Calculated properties

rhombohedral TiTa3C3 (space group No. 160) / DFT-LDA / D(E) averaged from about 0.4 eV below to about 0.4 eV above E_F 0.423 states/eV per atom
tetragonal CaAu2O4 (space group No. 88) / WC (remark: doubtful: it includes the strain energy of another functional's geometry) / formation energy -1.2 eV/atom
β-NaFeO2-type LiGaSe2, substitutional I on the Se site (site 1 of 2), 1 out of 16 / revTPSS / total spin moment m_s of the cell 1 μ_B / maximum local spin moment 0.243 μ_B
GeP, substitutional As on the Ge site (site 3 of 3) in a sheet, 1 out of 18 / PBE+D3 (remark: doubtful: it includes the strain energy of another functional's geometry) / substitution energy 1.2 eV
LiAgCl2 (space group R3m) / DFT-LDA / theoretical band gap E_g 2.1 eV
orthorhombic ordered Ge0.25Si0.75O2 (space group No. 65) / DFT (PBE) / unit cell dimension a 6.049 Å / b-axis lattice constant 6.101 Å / unit-cell parameter c 5.494 Å
GeSc2SeTe3 (space group Imm2) / PET-OMAD-S (machine-learned potential) / formation energy -0.9 eV/atom
monoclinic BaCd2P2 (space group No. 12) / r2SCAN meta-GGA / atomic volume 26 Å3/atom
monoclinic WMo2AlN4 (010) (space group No. 8), 4.6 Å thick layer / r2SCAN meta-GGA (remark: doubtful: it includes the strain energy of another functional's geometry) / specific surface energy 1.4 J/m²
trigonal Hf2TiSe6 (space group No. 164) / PBE+D3(BJ) / unit cell dimension a 3.645 Å / unit-cell parameter c 17.95 Å
rhombohedral CaHfNP (11-20) (space group No. 160), 3.5 Å thick layer / DFT-LDA / theoretical direct band gap 1.921 eV
hexagonal close-packed Zn (10-10), 6.8 Å thick layer / DFT (PBEsol) / specific surface energy 0.8 J/m²; vs observed: Zn (P63/mmc): mean surface energy = 0.83 J/m² (solid at melting point)